Computed values

hexagonal perovskite CsMgCl3
functional: DFT (r2SCAN)
highest zone-centre vibrational wavenumber excluding the longitudinal-optical (LO) shift: 383 cm-1
strongest Raman mode frequency: 254 cm-1
Raman efficiency of the most intense line above 50 cm⁻¹: 45.4 10⁻⁹ per cm and steradian
combined scattering efficiency of all Raman peaks above 50 cm⁻¹ (longitudinal optical phonons omitted): 92.0 10⁻⁹ per cm and steradian
strongest-peak-to-total Raman area ratio A_peak/A_total: 49 %

Ba2Sr2Ti3GeO12 [Pn-3m]
functional: DFT-PBEsol
formation energy from the elements: -3.0 eV/atom

K2CN2 [P6_3mc, no. 186]
functional: DFT (r2SCAN)
net magnetization: 0.0 Bohr magnetons per atom

KNaMgTiO4 [I-4, no. 82]
functional: DFT (r2SCAN)
formation energy from the elements: -2.7 eV/atom

TlCa2BiTe4 [Cmmm]
functional: hybrid DFT (HSE06)
theoretical lowest direct bandgap: 1.03 eV

RbNaTa2O6 [Pmm2]
functional: DFT (r2SCAN)
remark: without LO-TO splitting
maximum zone-center phonon frequency (no LO-TO splitting): 897 cm-1

Nb4WTe4 [I4/m, no. 87]
functional: DFT (r2SCAN)
formation energy from the elements: -0.4 eV/atom

SrZnGeO4 [I-4, no. 82]
functional: DFT (r2SCAN)
highest piezoelectric coupling k² for thickness-longitudinal vibration: 3.4 %
maximum longitudinal piezoelectric strain coefficient: 8.0 pC/N
highest longitudinal piezoelectric stress constant: 0.57 C m⁻²
maximum piezoelectric voltage constant g_33: 91.4 mV m/N
hydrostatic charge constant (d_h): 0.0 pC/N
largest shear component of the piezoelectric tensor d_ij: 19.6 pC/N

PbGeTeO6 [P312]
functional: DFT (r2SCAN)
volume: 14 Å3/atom

paraelectric SbSI
functional: r2SCAN+D4 with independent particles and HSE06's gap
polarization-dependent absorption edge shift: 0.12 eV

Ag6ZnGa [Fm-3m]
functional: PBEsol, Reuss's bound at 300 K
Reuss-averaged bulk modulus at 300 K (PBEsol): 103 GPa

Cs2TeO4 [P4_122, no. 91]
functional: DD-r2SCANH with spin-orbit coupling
DD-r2SCANH minimum direct gap minus fundamental gap: 0.03 eV

Hf2MoB2 [Cmmm]
functional: DFT (r2SCAN)
formation energy from the elements: -0.6 eV/atom

Cd3S2Br2 [R-3m, no. 166]
functional: HSE06+D3
volume: 23 Å3/atom

Na2BaMgV2O8 [P-3, no. 147]
functional: r2SCAN, of the electrons alone, at long wavelengths
optical index n: 1.807
birefringence δ: 0.027

Be [P6_3/mmc, no. 194]
functional: DFT (r2SCAN)
theoretical E_gap: 0.0 eV
experiment: Be (α): band gap 0 eV (a metal, no gap)

Mg4HfAl3B4 [P3m1, no. 156]
functional: DFT (r2SCAN)
density of states at the Fermi energy: 0.284 per eV per atom

Sn2TeSe3 [C2/m]
functional: r2SCAN+rVV10 with independent particles and r2SCAN+rVV10's gap
independent-particle electronic dielectric constant: 12.58
polarization-dependent absorption edge shift: 0.25 eV

BeSnF4 [P21/m]
functional: a symmetry test for piezoelectricity
maximum energy harvesting figure of merit e31,f²/ε: 0.0 GPa
hydrostatic charge constant (d_h): 0.0 pC/N
largest shear component of the piezoelectric tensor d_ij: 0.0 pC/N
largest squared coupling factor of the thickness-shear mode: 0.0 %

LaTaON2 [Imma, no. 74]
functional: a calculation of effective masses (r2SCAN on HSE06's structure, without spin-orbit coupling)
splitting between the spin-up and spin-down valence band maxima: 0.00 eV
r2SCAN mean effective mass m* of the heavier carrier type: 1.41 m_e

chalcopyrite CuGaSe2 [I-42d]
functional: a calculation of effective masses (r2SCAN on HSE06's structure, without spin-orbit coupling)
smallest principal effective mass of holes: 0.48 m_e
hole effective mass in the heaviest direction: 0.80 m_e
vertical energy spacing from the valence band edge to the next band below: 0.12 eV
smallest splitting between the lowest and next conduction bands near the conduction band minimum: 1.55 eV
minimum energy spacing between the highest and second-highest valence bands near the band edge: 0.04 eV
r2SCAN mean effective mass m* of the heavier carrier type: 0.66 m_e
experiment: hole mass 1.2 m_e

LiBF4 [P21]
functional: r2SCAN, of the electrons alone, at long wavelengths
optical index n: 1.344
birefringence δ: 0.000

NaLaCu2As2 [Pnnm]
functional: DFT (r2SCAN)
bulk modulus: 69 GPa

Pt2ZnGa2Si [P-4m2], wavelength: 532, thickness: 10
functional: DFT-PBEsol
metric chroma (C*): 25
solar absorption efficiency of a flat surface: 26 %
visible light transmittance of a film 10 nm thick: 48 %
hyperbolic window width ΔE: 0.00 eV
variation of reflectance R with polarisation at 532 nm: 9 points

B3AsSe3S3 [Pa-3, no. 205]
functional: DFT (r2SCAN)
theoretical E_gap: 2.6 eV

BaSrZnN2 [P4/mmm, no. 123], carriers: both
functional: hybrid DFT (HSE06)
remark: or more
largest eigenvalue of the HSE06 hole effective mass tensor: 50 m_e

Th(SO4)2 [P4/nnc, no. 126]
functional: DFT (r2SCAN)
net magnetization: 0.0 Bohr magnetons per atom

BaBiSe [P4/nmm, no. 129]
functional: DFT-PBE
formation energy from the elements: -1.1 eV/atom

Mg6SbPN2 [P4/mmm]
functional: hybrid DFT (HSE06)
theoretical lowest direct bandgap: 1.93 eV
theoretical fundamental gap including spin–orbit effects: 1.75 eV

Ni5InP [P4/mmm]
functional: DFT (r2SCAN)
volume: 12 Å3/atom

CdGe5Te6 [P3m1, no. 156]
functional: r2SCAN+rVV10
volume: 28 Å3/atom

RbBr3 [C2/m, no. 12]
functional: DFT (r2SCAN)
formation energy from the elements: -1.0 eV/atom
experiment: RbBr3 (Pnma): formation enthalpy -100 kcal/mol (298 K)